Computed values

Crystal & Case & Functional & Remark & Result \\
\hline
(110) CuCl surface & ligand transfer Cl* + Hacac → acac* + HCl, which hands acac to a top Cu atom (originally bonded to 3 Cl), 1.60 nm² surface cell & r2SCAN+rVV10 & the product has a lower form; the whole slab distorted, so it may not be the real surface & equilibrium length of the newly formed O-Cu bond in the optimized product structure 2.18 angstrom \\
Cu2O(100) with 5.6 bridging OH per nm² (a model of copper's native oxide) & reaction C4H10O3P* + H2O → BuPO3H2 + OH* at a full inhibitor layer of butylphosphonic acid (bound by BuPO3H2 + OH* → PC4H10O3* + H2O; 5.6 per nm²), 1.43 nm² cell & r2SCAN+rVV10 & - & length of the O-Cu bond created by the reaction, measured in the product 1.91 angstrom \\